Calculations on ScHfInN (space group P6₃mc) with DFT-PBEsol yield a density of 8.84 g/cm^3 and a density of states at the Fermi level of 0.22 per eV per atom.
With r²SCAN+U, we obtain for Co₂V₂O₇ (cobalt(II) pyrovanadate) (space group P-1) a density of 4.14 g/cm^3 and an E_hull (compound itself excluded from the hull) of 22 meV/atom.
With DFT (r2SCAN), we obtain for Mg₅Al₁₆O₃ (space group I4mm) a density of 2.76 g/cm^3, an E_hull (compound itself excluded from the hull) of 76 meV/atom, a cohesive energy (E_coh) of 3.78 eV per atom and a density of states at the Fermi level of 0.28 per eV per atom.
With DFT (r2SCAN), we obtain for CoNi₄Be₈ (space group C2/m) a density of 5.52 g/cm^3, an E_hull (compound itself excluded from the hull) of 14 meV/atom, a cohesive energy (E_coh) of 4.49 eV per atom and a density of states at the Fermi level of 0.23 per eV per atom.
With r²SCAN+U, we obtain for WMoO₂(OH)₂ (space group P-1) a density of 6.79 g/cm^3 and an E_hull (compound itself excluded from the hull) of 96 meV/atom.
Calculations on Ta3Sb (space group Pm-3n) with DFT (r2SCAN) yield a density of 15.08 g/cm^3, an E_hull (compound itself excluded from the hull) of -7 meV/atom, a cohesive energy (E_coh) of 6.77 eV per atom and a density of states at the Fermi level of 0.30 per eV per atom.
Calculations on Ti₄Ag₃ (space group I4/mmm) with DFT (r2SCAN) yield a density of 7.14 g/cm^3, an E_hull (compound itself excluded from the hull) of 1 meV/atom, a cohesive energy (E_coh) of 3.96 eV per atom and a density of states at the Fermi level of 0.52 per eV per atom.
Calculations on MgPdF₆ (space group P-31c) with DFT (r2SCAN) yield a density of 4.34 g/cm^3, an E_hull (compound itself excluded from the hull) of 9 meV/atom and a cohesive energy (E_coh) of 3.72 eV per atom. Experimentally, MgPdF6 (LiSbF6 type, R-3) has a density of 4.21 g/cm³ (X-ray).